Compound	Symmetry	Case	Functional	Remark	Surface energy [J/m²]
FeNi2	I4/mmm	(100) surface, 5.0 Å film	PET-OMat-S (machine-learned potential)	-	2.5
MoSi2-type PdTi2	No. 139	(100) surface, 6.2 Å film	PET-OMat-S (machine-learned potential)	-	1.9
La2CdSnO6 (lanthanum cadmium tin oxide)	No. 14	(001) surface, 9.0 Å film	GGA-PBEsol	-	0.9
TiNb2N3 (titanium niobium nitride)	No. 63	(010) surface, 15.3 Å film	r²SCAN	-	2.2
ZnCd3Se2Te2	No. 156	(11-20) surface, 6.7 Å film	GGA-PBE	-	0.2
Pd4S	P-421c	(100) surface, 5.1 Å film	r²SCAN	doubtful: it includes the strain energy of another functional's geometry	1.1
WTi3C4	R-3m	(11-20) surface, 6.1 Å film	MACE-MPA-0 (machine-learned potential)	-	3.1
TiSiC2	No. 156	(11-20) surface, 4.9 Å film	GGA-PBE	-	2.0